Computed values

RPBE//r2SCAN+rVV10 run on hydroxylated monoclinic HfO2 (-111) with terminal and bridging OH densities of 2.3 and 2.3 nm⁻² respectively, reaction O-H* + ZrI4 → O-ZrI3* + HI (first ligand exchange), A_cell = 1.31 nm² (remark: not checked against measurements; includes a rearrangement of the surface; other bonds change too; that state lies past the path's highest saddle) finished: ΔE_ads of the pre-reaction complex (negative when bound) = -0.18 eV